DFT results

N4Ti2Zr (Cmcm) was studied in DFT (r2SCAN), where its product of resistivity and electron mean free path along the least favourable axis equals 163 ×10⁻¹⁶ Ω m². Au10SrZn2 (Fmmm) was studied in DFT (r2SCAN), where its product of resistivity and electron mean free path along the least favourable axis equals 18.5 ×10⁻¹⁶ Ω m². Within DFT (r2SCAN), Ga5IrRh4 (P4/mmm) is found to have a product of resistivity and electron mean free path along the least favourable axis of 19.0 ×10⁻¹⁶ Ω m². Within r2SCAN+rVV10, AsBiLaY (R3m) is found to have a product of resistivity and electron mean free path along the least favourable axis of 99.9 ×10⁻¹⁶ Ω m². Within DFT (r2SCAN), Sc5Hf3N8 (R-3m) is found to have a product of resistivity and electron mean free path along the least favourable axis of 12.5 ×10⁻¹⁶ Ω m². Ag2Au3Zn2 (Immm) was studied in DFT (r2SCAN), where its product of resistivity and electron mean free path along the least favourable axis equals 15.2 ×10⁻¹⁶ Ω m². Cu2Te3Zn (Cc) was studied in r2SCAN+rVV10, where its product of resistivity and electron mean free path along the least favourable axis equals 18.0 ×10⁻¹⁶ Ω m². Within DFT (r2SCAN), Al2Cu5Pd (Pbam) is found to have a product of resistivity and electron mean free path along the least favourable axis of 9.50 ×10⁻¹⁶ Ω m².